{"formula": "tetragonal CaCuF4", "sg": "I4/mcm, no. 140", "xc": "r2SCAN meta-GGA", "shear modulus G [GPa]": 38.5, "Young's modulus E [GPa]": 101, "ν": 0.31, "density [g/cc]": 3.99, "bulk modulus (K) [GPa]": 86.9, "universal anisotropy index (5G_V/G_R + K_V/K_R − 6)": 0.16}
{"formula": "orthorhombic YIrGa2", "sg": "Cmcm, no. 63", "case": "193Ir Mössbauer resonance", "xc": "r2SCAN meta-GGA", "Ir Mössbauer isomer shift with respect to iridium metal [mm/s]": 0.50}